Computed values

## Rb3LuBr6 [R-3]
HSE results
formation energy: -2.04 eV/atom

## Ta2WMo3 [Amm2]
GGA-PBEsol results
formation energy: -0.09 eV/atom

## CsSnH [P2_1/m, #11]
HSE results
formation energy: -0.22 eV/atom

## MgGa2Se2Te2 [C2]
r2SCAN+D3(BJ) results
formation energy: -0.74 eV/atom

## Ta2O5 [Pbam, #55]
BEEF-vdW results
formation energy: -2.81 eV/atom
expt.: Ta2O5 (phase not stated): formation enthalpy = -2090 kJ/mol (298 K)

## Ga4AlAsP4 [R3m]
SOGGA results
remark: doubtful: it includes the strain energy of another functional's geometry
formation energy: -0.37 eV/atom

## NbCu2Al [P6_3/mmc, #194]
DFT-LDA results
remark: doubtful: it includes the strain energy of another functional's geometry
formation energy: -0.11 eV/atom

## Cd2SnGeP4 [I-4]
mBEEF results
formation energy: -0.13 eV/atom

## BeCdSe2 [Pmc2_1, #26]
HSE results
formation energy: -0.79 eV/atom

## CaInGe [P3m1]
BLYP results
remark: doubtful: it includes the strain energy of another functional's geometry
formation energy: -0.38 eV/atom

## GaAl3As3Bi [Pmm2]
r²SCAN results
formation energy: -0.38 eV/atom

## Zn2SiO4 [I-42m]
GGA-PBEsol results
formation energy: -2.07 eV/atom
expt.: Zn2SiO4 (R-3): formation enthalpy = -1636.7 kJ/mol, or -2.4233 eV/atom (298 K)

## ordered Ti0.8Zr0.2SSe [P3m1, #156]
rVV10 results
formation energy: -1.30 eV/atom

## SrCaZnS3 [C2/c, #15]
GGA-PBEsol results
formation energy: -1.56 eV/atom

## ordered Ag2SnSTe1.5Se0.5 [P1, #1]
r²SCAN results
formation energy: -0.22 eV/atom

## Ba3Sr4O7 [Immm, #71]
r²SCAN results
formation energy: -2.85 eV/atom